Computed values

Y4SiSbTe2 (P2/m), P substituting for Te (site 2 of 2), 25% P
functional: DFT (LDA)
density of states within about 0.4 eV of the Fermi level: 0.252 states/eV per atom

V3Cr (P4/mmm), Nb substituting for V (14-fold site), 1 in 24
functional: DFT-r2SCAN
density of states within about 0.4 eV of the Fermi level: 1.314 states/eV per atom

trigonal Ti4ZrHfN6 (P3m1, #156), neutral vacancy on the N sublattice (site 2 of 6), 48 atoms/cell
functional: DFT-r2SCAN
density of states within about 0.4 eV of the Fermi level: 0.400 states/eV per atom

trigonal SnPdY (P31m, #157), Ni substitutional on Pd (next to 6 Sn and 3 Y), 1 in every 9 substituted
functional: DFT-PBEsol
density of states within about 0.4 eV of the Fermi level: 0.399 states/eV per atom

cubic RuV15 (Pm-3m, #221)
functional: DFT (LDA)
density of states within about 0.4 eV of the Fermi level: 1.464 states/eV per atom

tetragonal InRh4Sr2As3 (P-4m2, #115), neutral vacancy on the Rh sublattice (site 1 of 3), 30 atoms/cell
functional: vdW-DF
density of states within about 0.4 eV of the Fermi level: 0.577 states/eV per atom

tetragonal In5RuLa (P4/mmm, #123), neutral antisite La on the In sublattice (11-fold site), 28 atoms/cell
functional: DFT-PBEsol
density of states within about 0.4 eV of the Fermi level: 0.467 states/eV per atom

trigonal CuBaO2 (P3_121, #152)
functional: DFT-HSE06
density of states within about 0.4 eV of the Fermi level: 0.350 states/eV per atom

tetragonal WMo3Ta4N4 (I4mm, #107)
functional: DFT-r2SCAN
density of states within about 0.4 eV of the Fermi level: 0.226 states/eV per atom
energy of mixing from TaMoN and TaWN in the P4/nmm structure: -0.824 meV/atom

Ba2As (I4/mmm), Sn substituting for As, 1 in 10
functional: DFT (LDA)
density of states within about 0.4 eV of the Fermi level: 0.524 states/eV per atom

tetragonal AlCu6Ge (P4/mmm, #123)
functional: WC
density of states within about 0.4 eV of the Fermi level: 0.306 states/eV per atom

trigonal Mo3TiS4Se4 (P3m1, #156), P substitutional on S (site 1 of 4), 1 in every 16 substituted
functional: r2SCAN+D3(BJ)-ATM
density of states within about 0.4 eV of the Fermi level: 0.175 states/eV per atom

hexagonal Sn3Zr5C (P6_3/mcm, #193), Pb substitutional on Sn, 1 in every 12 substituted
functional: r2SCAN+rVV10+SOC
density of states within about 0.4 eV of the Fermi level: 0.521 states/eV per atom

cubic Ir7Nb (Fm-3m, #225)
functional: DFT-PBEsol
density of states within about 0.4 eV of the Fermi level: 0.742 states/eV per atom

tetragonal AlCuV (I4mm, #107)
functional: DFT-HSE06
density of states within about 0.4 eV of the Fermi level: 0.386 states/eV per atom

monoclinic Bi3RhMn (C2/m, #12), Re substitutional on Mn (10-fold site), 1 in every 6 substituted
functional: DFT-PBEsol
density of states within about 0.4 eV of the Fermi level: 0.625 states/eV per atom
spin polarisation near the Fermi level: -17.77 %
net spin moment of the cell: 16.95 μB
largest spin moment on one atom: 3.805 μB

HfPtGe (P31m), Pd substituting for Pt, 1 in 9
functional: DFT-r2SCAN
density of states within about 0.4 eV of the Fermi level: 0.355 states/eV per atom

tetragonal Pt2Si
functional: r2SCAN+rVV10
density of states within about 0.4 eV of the Fermi level: 0.254 states/eV per atom

MAX-phase GaTi2C, Sn substitutional on Ga, 1 in every 8 substituted
functional: DFT-HSE06
density of states within about 0.4 eV of the Fermi level: 0.248 states/eV per atom

tetragonal BiSn2In9 (P4/mmm, #123)
functional: DFT-r2SCAN
density of states within about 0.4 eV of the Fermi level: 0.486 states/eV per atom

tetragonal Ni5Ir4 (I4/mmm, #139), neutral vacancy on the Ni sublattice (next to 8 Ir and 4 Ni), 27 atoms/cell
functional: DFT-r2SCAN
density of states within about 0.4 eV of the Fermi level: 1.351 states/eV per atom

tetragonal Au5Ba2Ge3 (P-4m2, #115), neutral vacancy on the Ba sublattice, 30 atoms/cell
functional: DFT-PBEsol
density of states within about 0.4 eV of the Fermi level: 0.361 states/eV per atom

hexagonal Ni6LaSi4 (P-6m2, #187)
functional: optB88-vdW
density of states within about 0.4 eV of the Fermi level: 0.570 states/eV per atom

monoclinic InCuMg4 (C2/c, #15)
functional: WC
density of states within about 0.4 eV of the Fermi level: 0.371 states/eV per atom